Simulation summary

Task: estimate the rev-vdW-DF2 result for InOCl (indium oxychloride) in Pmmn, #59.
Answer: calculated band gap of a free layer 2.64 eV